DFT results

Crystal & Case & Theory & Remark & Result \\
\hline
SF4 adsorbed on bare α-Al2O3(0001) & coverage 0.73 per nm², intact & r2SCAN+rVV10 & partly dissociated, with a bond stretched by over 18%; at best metastable, as a reacted form is lower in r2SCAN+rVV10 & net Bader charge of the adsorbate -0.33 e; change in vacuum level on adsorption 0.01 eV \\
CoCp2 adsorbed on amorphous SiO2 with 4.1 Si-CH3 per nm² & associative (non-dissociative) adsorption at 0.69 nm⁻² & r2SCAN+rVV10 & one small patch, and a learned potential made the glass & net Bader charge of the adsorbate 0.01 e; change in vacuum level on adsorption 0.08 eV; absolute Hirshfeld spin moment of the adsorbate 0.99 μ_B \\
adsorbed Ti(CH₃NCH₂)(N(CH₃)₂)Cl₂ on the Al-terminated Al₃Ti(110) surface & - & rev-vdW-DF2 & - & net Bader charge of the adsorbate -2.26 e; change in work function due to adsorption of one adsorbate per 1.4 nm² -0.30 eV; highest unscaled harmonic adsorbate frequency ω_max 3053 cm-1 \\
HfF₄ on the Co(0001) surface covered by one monolayer of H occupying fcc threefold hollows & associative (non-dissociative) adsorption at 1.19 nm⁻² & r2SCAN+rVV10 & - & net Bader charge of the adsorbate -0.06 e; ΔΦ 0.43 eV; absolute Hirshfeld spin moment of the adsorbate 0.00 μ_B \\
CF₃ adsorbed at the bare (100) face of cubic TaN, distorted & associative (non-dissociative) adsorption at 0.65 nm⁻² & r2SCAN+rVV10 & the thin slab distorts; the surface is metastable, as it has a lower form; at best metastable, as a reacted form is lower in r2SCAN+rVV10; a bond of the surface opens & net Bader charge of the adsorbate 0.06 e; ΔΦ 0.21 eV; absolute Hirshfeld spin moment of the adsorbate 0.00 μ_B \\
Co(CO)₃(NO) on unpassivated NiSi(010) in Pnma notation (short axis = b) & associative (non-dissociative) adsorption at 0.89 nm⁻² & r2SCAN+rVV10 & partly dissociated, with a bond stretched by over 18%; the thin slab distorts; the surface is metastable, as it has a lower form; a bond of the surface opens & net Bader charge of the adsorbate -1.95 e; ΔΦ 0.34 eV \\
SiI₂CH₃(ads) on PtSi(011) (b < a < c setting) with outermost Si layer & - & rev-vdW-DF2 & - & net Bader charge of the adsorbate 0.00 e; change in work function due to adsorption of one adsorbate per 1.58 nm² -0.20 eV; highest unscaled harmonic adsorbate frequency ω_max 3035 cm-1 \\
N₂ adsorbed on a bare Si₀.₅Ge₀.₅(100) slab, p(2×2), dimers buckled & associative (non-dissociative) adsorption at 0.82 nm⁻² & r2SCAN+rVV10 & one random arrangement of the alloy & net Bader charge of the adsorbate -0.32 e; change in vacuum level on adsorption -0.16 eV \\
Ru(CH₃)F₄ on Ru(0001) & - & rev-vdW-DF2 & some starts fell apart, so it may be short-lived & net Bader charge of the adsorbate -1.30 e; change in work function due to adsorption of one adsorbate per 1.02 nm² 0.77 eV; highest unscaled harmonic adsorbate frequency ω_max 3021 cm-1 \\
AlHBr on Mo(110) & - & rev-vdW-DF2 & a bond is so stretched that an adsorbate may be little more than its pieces; some starts fell apart, so it may be short-lived & net Bader charge of the adsorbate -0.10 e; change in work function due to adsorption of one adsorbate per 1.12 nm² -0.02 eV; highest unscaled harmonic adsorbate frequency ω_max 1848 cm-1 \\
HI on β-Si₃N₄(0001) with surface coverages of 6.0 NH₂/nm² and 6.0 NH/nm² & associative (non-dissociative) adsorption at 0.67 nm⁻² & r2SCAN+rVV10 & at best metastable, as a reacted form is lower in r2SCAN+rVV10 & net Bader charge of the adsorbate -0.01 e; change in vacuum level on adsorption 0.07 eV \\
CCHCHCHCHC* on mixed Ru/Si-terminated RuSi(110) (CsCl structure) & - & rev-vdW-DF2 & - & net Bader charge of the adsorbate -2.11 e; change in work function due to adsorption of one adsorbate per 0.97 nm² -0.50 eV; highest unscaled harmonic adsorbate frequency ω_max 3077 cm-1 \\
CoI adsorbed on Co/Si-terminated CoSi(100) & - & rev-vdW-DF2 & - & net Bader charge of the adsorbate -0.46 e; change in work function due to adsorption of one adsorbate per 1.17 nm² 0.09 eV; highest unscaled harmonic adsorbate frequency ω_max 267 cm-1 \\
HNEtMe adsorbed on bare Ir(111) & associative (non-dissociative) adsorption at 0.98 nm⁻² & r2SCAN+rVV10 & - & net Bader charge of the adsorbate 0.21 e; ΔΦ -1.37 eV \\
Ta(CH₃) adsorbed on the (110) facet of Al₃Ta with Al as the terminating layer & - & rev-vdW-DF2 & - & net Bader charge of the adsorbate -0.27 e; change in work function due to adsorption of one adsorbate per 1.4 nm² 0.06 eV; highest unscaled harmonic adsorbate frequency ω_max 2980 cm-1 \\
hexafluoroacetylacetone (enol) adsorbed on bare Ni(111) & associative (non-dissociative) adsorption at 1.20 nm⁻² & r2SCAN+rVV10 & - & net Bader charge of the adsorbate -1.04 e; ΔΦ 0.02 eV; absolute Hirshfeld spin moment of the adsorbate 0.02 μ_B \\